DFT results

| crystal | space group | system | theory | remark | result |
|---|---|---|---|---|---|
| ZrCl | - | neutral Cl vacancy in a sheet, 36-atom cell | DFT (PBEsol) | doubtful | vacuum work function 4.4 eV |
| Co8In | I4/mmm | (001) surface, 7.1 Å film | MACE-MPA-0 (machine-learned potential) | - | γ_surf 2.2 J/m2 |